At the HSE06 level, the Fᵢ–Hf_In center in InGaZnO₄ (space group P2/m, no. 10) (cation-ordered model, 6-fold O-coordinated In site, mean neighbour distance 2.19 Å, spin moment 0 μB at charge +2 and 1 μB at charge +1) (remark: the same atoms are lower as another defect; such values missed their lab check) shows a ħΩ (charge +2, +2/+1 configuration coordinate) of 46 meV and a ħΩ (charge +1, +2/+1 configuration coordinate) of 33 meV.
According to HSE06, the Hᵢ–Ca_Ga center in beta-Ga₂O₃ (space group C2/m, no. 12) (6-fold O-coordinated Ga site, mean distance 2.00 Å, total magnetic moment 1 μB for q = +1 and 0 μB for q = 0) (remark: such values missed their lab check) has a ħΩ (charge +1, +1/0 configuration coordinate) of 29 meV, a lattice relaxation energy in charge state 0, starting from the relaxed structure of charge state +1 of 1.31 eV, a Huang–Rhys factor in charge state 0, starting from the geometry of charge state +1 of 33, a ħΩ (charge 0, +1/0 configuration coordinate) of 35 meV and an emission FWHM at 0 K for electron capture in charge state +1 of 0.57 eV.
At the r2SCAN level, vanadium at the zirconium position in m-ZrO₂ (total spin moment of 1 μB in the +2 charge state and 0 μB in the +1 charge state) (remark: the same atoms are lower as another defect; one charge would lose its carrier to a band; such values missed their lab check) shows a ħΩ (charge +2, +2/+1 configuration coordinate) of 29 meV, a lattice relaxation energy in charge state +1, starting from the relaxed structure of charge state +2 of 1.02 eV, a Huang–Rhys factor in charge state +1, starting from the geometry of charge state +2 of 24, a ħΩ (charge +1, +2/+1 configuration coordinate) of 36 meV and an emission FWHM at 0 K for electron capture in charge state +2 of 0.56 eV.
At the HSE06 level, a vacancy of Al in rhombohedral LaAlO3 (space group R-3c) (net spin 0 μB at charge -1 and 1 μB at charge -2) (remark: one charge is never the lowest (negative U); one vibration describes it poorly; such values missed their lab check) shows a ħΩ (charge -1, -1/-2 configuration coordinate) of 85 meV and a ħΩ (charge -2, -1/-2 configuration coordinate) of 39 meV.